DFT results

H interstitial defect in a low-density amorphous InGaZnO4 network (4.75 g cm⁻³), 168-atom sample no. 5
functional: HSE06 + transition-state theory with r2SCAN prefactors
remark: a learned potential made the glass; the activation energy is too high, to judge by measurements
log10 of the defect's diffusivity in cm²/s (charge +1, at 100 °C): -20.7
log10 of the defect's diffusivity in cm²/s (charge +1, at 200 °C): -16.5
log10 of the defect's diffusivity in cm²/s (charge +1, at 300 °C): -13.9
log10 of the defect's diffusivity in cm²/s (charge +1, at 400 °C): -12.0